First-principles data

perovskite SrBiO₃, (100)-oriented surface by DFT (r2SCAN) → surface energy 0.70 J/m²
PbSeO4 (space group P21/c), (021) surface by DFT (r2SCAN) → surface energy 0.32 J/m²
β-MnS (space group F-43m), (211) surface by r2SCAN+rVV10 (remark: may be polar) → surface energy 1.26 J/m²
Cd1 Li2 O4 Ti1 (space group I-42m, No. 121), (001)-oriented surface by DFT (r2SCAN) → surface energy 0.85 J/m²
Li2CdI4 (space group Pnma), (101) surface by r2SCAN+rVV10 → surface energy 0.22 J/m²
trimanganese silicide (space group I-4, No. 82), (001)-oriented surface by DFT (r2SCAN) → surface energy 1.79 J/m²
Fe7 Pt1 (space group Im-3m, No. 229), (211)-oriented surface by DFT (r2SCAN) → surface energy 2.50 J/m²
ordered chalcopyrite zinc tin phosphide, (112)-oriented surface by DFT (r2SCAN) (remark: may be polar) → surface energy 1.01 J/m²